{"compound": "α-cristobalite SiO2(101) with 4.9 single silanols per nm²", "system": "band of the O-H stretch of weakly hydrogen-bonded OH bonded to Si (4 modes per cell) at the reacting site before the step O-MoOCl3* + H → O-MoOCl2* + HCl (earlier: MoOCl4 binds at O-H and loses Cl as HCl), 1.6 nm² cell", "method": "rev-vdW-DF2", "mean length of the stretching bonds [Å]": 0.975}